DFT results

At the WC level, FeB4 (#58) ([010] axis strained uniaxially by +1%) shows a density of states within about 0.2 eV of the Fermi level of 0.366 states/eV per atom.
At the LDA+SOC level, Cu3Au-type Pt3Mn shows a density of states within about 0.2 eV of the Fermi level of 0.915 states/eV per atom, a largest spin moment on one atom of 3.551 μB and a largest orbital moment on one atom, in size of 0.025 μB. Experimentally, it has an ordered moment of 3.6 μB (Cu3Au type, for Mn, 77 K, atomically ordered).
At the r2SCAN meta-GGA level, TaWIr3Co3 (Amm2) (at 5 GPa) shows a density of states within about 0.2 eV of the Fermi level of 0.351 states/eV per atom, a spin polarisation near the Fermi level of -10.35 % and a largest spin moment on one atom of 1.262 μB.
According to HSE06 hybrid DFT, SnInTi4C2 (#187) has a density of states within about 0.2 eV of the Fermi level of 0.284 states/eV per atom, a shear modulus (Hill average) of 111.0 GPa, a Young's modulus (Hill average) of 266.4 GPa, an elastic constant C11 of 311.5 GPa, an elastic constant C12 of 84.84 GPa and an elastic constant C13 of 64.12 GPa.
At the DFT (PBEsol) level, Cu2Nb (#139) (at the lattice parameters of MoCu2) shows a density of states within about 0.2 eV of the Fermi level of 0.600 states/eV per atom, a mean Fermi velocity of 6.209 10⁵ m/s, a shear modulus (Hill average) of 72.74 GPa, a Young's modulus (Hill average) of 197.0 GPa, an elastic constant C11 of 349.2 GPa and an elastic constant C12 of 151.8 GPa.
According to rev-vdW-DF2, Sc3VRu4 (R-3m) has a density of states within about 0.2 eV of the Fermi level of 0.576 states/eV per atom.
According to HSEsol, Co2Ag2Ru3 (Cm) (remark: doubtful: it relaxed to a cell whose proportions differ from the given one's by over 8%) has a density of states within about 0.2 eV of the Fermi level of 0.479 states/eV per atom, a spin polarisation near the Fermi level of -20.32 % and a largest spin moment on one atom of 2.251 μB.
At the r2SCAN meta-GGA level, cubic Laves phase Pt2Pu shows a density of states within about 0.2 eV of the Fermi level of 1.634 states/eV per atom, a spin polarisation near the Fermi level of 71.00 % and a largest spin moment on one atom of 5.289 μB.
At the r2SCAN meta-GGA level, TiSTe (#10) shows a density of states within about 0.2 eV of the Fermi level of 0.277 states/eV per atom.
According to DFT-LDA, Pd4NiPt5 (#123) (at the lattice parameters of Pt5NiCu4) has a density of states within about 0.2 eV of the Fermi level of 1.492 states/eV per atom and a largest spin moment on one atom of 0.000 μB.
At the LAK level, InHg2Y2 (#127) shows a density of states within about 0.2 eV of the Fermi level of 0.550 states/eV per atom.
According to BEEF-vdW, TaTe2 (#166) has a density of states within about 0.2 eV of the Fermi level of 0.650 states/eV per atom.
At the HSE06 hybrid DFT level, Hf5Ir (C2/m) shows a density of states within about 0.2 eV of the Fermi level of 0.721 states/eV per atom.
At the r²SCAN+D3(BJ) level, MoP (#187) shows a density of states within about 0.2 eV of the Fermi level of 0.364 states/eV per atom and a mean Fermi velocity of 6.516 10⁵ m/s.
At the DFT (PBEsol) level, MoBaF6 (#148) (remark: doubtful: the average over energy may be far from the value at the Fermi level itself, and can even change the other way) shows a density of states within about 0.2 eV of the Fermi level of 0.982 states/eV per atom.
At the DFT (PBEsol) level, Zr2O (#136) shows a density of states within about 0.2 eV of the Fermi level of 0.508 states/eV per atom.